DFT results

PBE gives VCr2Si6 (space group C222, #21) a magnetization M of 0.0 μB/atom.

PBE gives CaCO3 (space group Ama2, #40) a magnetization M of 0.0 μB/atom.

r2SCAN gives Th2IrSi3 (space group P6/mmm, #191) a magnetization M of 0.0 μB/atom.

PBE gives Li2Cu2HfSe4 (space group P-42m, #111) a magnetization M of 0.0 μB/atom.

PBE gives MnOsAs (space group P-62m, #189) a magnetization M of 0.0 μB/atom.

r2SCAN gives KMgFeTe3 (space group Cmcm) a magnetization M of 0.0 μB/atom.

r2SCAN+D4 gives HgIBr (space group Pca21) a magnetization M of 0.0 μB/atom.

r2SCAN+rVV10 gives InAlCl4 (space group Pnna) a magnetization M of 0.0 μB/atom.

r2SCAN+rVV10 predicts that LuOI (space group R-3m, #166) has a magnetization M of 0.0 μB/atom.

r2SCAN gives Lu2Fe2Ga11 (space group P4/mmm, #123) a magnetization M of 0.0 μB/atom.

r2SCAN+rVV10 predicts that AgGaSiSe4 (space group I-4) has a magnetization M of 0.0 μB/atom.

r2SCAN gives Li7Ni2Rh5B4 (space group C2/m, #12) a magnetization M of 0.0 μB/atom.

PBE gives Pt5B4 (space group Cmcm, #63) a magnetization M of 0.0 μB/atom.

r2SCAN+rVV10 gives AlSCl (space group R3m, #160) a magnetization M of 0.0 μB/atom.

r2SCAN predicts that AuTaCl7 (space group P1, #1) has a magnetization M of 0.0 μB/atom.

r2SCAN gives BaGa4 (space group I4/mmm, #139) a magnetization M of 0.0 μB/atom.